rev-vdW-DF2 gives cesium sodium bismuth chloride (space group Fm-3m, no. 225) a calculated least direct gap of 3.87 eV.